Computed values

methylated amorphous SiO2 with 2.8 Si-CH3/nm² and 1.4 OH/nm² (model of SiOCH), reaction [C4H11O3Si]* + Ru(tmm)(CO)3 → [C4H11O3Si]Ru(tmm)(CO)2* + CO (Ru(tmm)(CO)3 = tricarbonyl(trimethylenemethane)ruthenium) at a full inhibitor layer of butyltrihydroxysilane (bound by Si(nBu)(OH)3 → SiC4H11O3* + H*; 2.8 per nm²), 1.45 nm² slab cell, gas phase at 10 Pa by transition-state theory on optB88-vdW//r2SCAN+rVV10 (remark: not checked against measurements; one patch of a glass that a learned potential made; the slab may have a lower form; with estimated vibrations) → −kB d ln k_des/d(1/T) of the gaseous product at 250 °C 0.17 eV, log10(k_des/s⁻¹) of the gaseous product at 250 °C 12.4